Simulation summary

## Mn2TiO6 (space group P-31m)
r2SCAN results
remark: the magnetic order is undecided
magnetic moment per atom: 0.7 Bohr magnetons per atom

## PbTa2O6 (space group C2/c)
r2SCAN results
magnetic moment per atom: 0.0 Bohr magnetons per atom

## HfZrVTe<sub>2</sub> (space group I4mm)
r2SCAN+D4 results
magnetic moment per atom: 0.0 Bohr magnetons per atom

## MnCoRhSi (space group F-43m)
r2SCAN results
magnetic moment per atom: 1.2 Bohr magnetons per atom